Simulation summary

crystal, space group, system, theory, remark, result
TaCu3, Pm-3m, lattice parameters set to VCu3 values, HSE12, without LO-TO splitting, maximum zone-center phonon frequency (no LO-TO splitting) 166 cm^-1
BeAl2Te3Se, P1, -, WC, doubtful: it includes the strain energy of another functional's geometry, formation energy from the elements -0.48 eV/atom
PbSn4SeTe4, I4mm, +2% isotropic strain within the (100) plane, GGA-PBEsol, -, "energy relative to the unstrained structure 5.641 meV per atom; average in-plane normal stress (+ tensile, − compressive) 1.325 GPa"
Cs4H3Br, Pmmm, -, r²SCAN, -, volume per atom 38.2 A^3/atom
TiIrCuAl6, P4mm, -, SCAN, -, density of states within about 0.2 eV of the Fermi energy 0.383 states/eV per atom
FrLuO2, P63/mmc, -, GGA-PBEsol, without LO-TO splitting, maximum zone-center phonon frequency (no LO-TO splitting) 464 cm^-1
TaMoAu, Cmmm, -, GGA-PBEsol, -, S-wave velocity of the polycrystalline material 1.990 km/s; Debye temperature from elastic constants 262.9 K
CsBeBrCl2, Cc, uniaxially strained by +2.4% along [100], r²SCAN, -, energy relative to the unstrained structure 0.963 meV per atom; uniaxial tensile stress (negative in compression) 0.396 GPa